## Ba2O6PtRh (space group No. 12)
r2SCAN results
m(Pt): 0.09 μB

## AuBr6CsCu (space group No. 1)
r2SCAN+rVV10 results
m(Cu): 0.48 μB